Simulation summary

compound, symmetry, system, method, remark, result
Rh2O3(II)-type ferric oxide, Pbcn, at 300 K, r2SCAN+U, -, frequency below which heat is carried (50%) 87 cm-1; frequency below which heat is carried (90%) 227 cm-1
Al2Se3, Imm2, -, r2SCAN+rVV10, -, isochoric specific heat at 298 K 0.384 J/(g K)
Bi₄MgTe₇, P3̄m1, -, r2SCAN+rVV10, -, isochoric specific heat at 298 K 0.168 J/(g K)
ordered inverse spinel magnesium orthostannate, P4₁22, -, r2SCAN, signs depend on the cell's orientation, Pockels coefficient (r41) 0.04 pm/V